Calculated properties

With HSE06 on r²SCAN geometries, we obtain for the 84 O atoms in amorphous In-Ga-Zn oxide (In:Ga:Zn = 1:1:4) (defect-free, quenched sample 4) (remark: such values missed their lab check; a learned potential made the glass) a mean absolute ¹⁷O quadrupolar coupling constant C_Q over all sites of 3.20 MHz, a site-averaged magnitude of the ¹⁷O NMR quadrupolar coupling C_Q (23 sites with 3 metal atoms in the first coordination shell) of 4.82 MHz and a site-averaged magnitude of the ¹⁷O NMR quadrupolar coupling C_Q (61 sites with 4 metal atoms in the first coordination shell) of 2.59 MHz.

With CCSD(T)//ωB97X-D3(BJ), we obtain for the gas-phase reaction HF + SiH3OSiOSiH3 → SiHF(OSiH3)2 (second reactant: a molecular model of a twofold Si, which is a silylene; surface modeled: silica) (remark: not checked against measurements) an activation enthalpy at 298 K relative to the separated reactants on the singlet surface of 69.8 kJ/mol.